According to TASK, N substituting for S (NS) (site 2 of 3) in KCeSiS₄ (P2₁/m) (12.5% N) has a M_tot per cell of 1 μ_B and a maximum atom-resolved spin moment of 0.751 μ_B.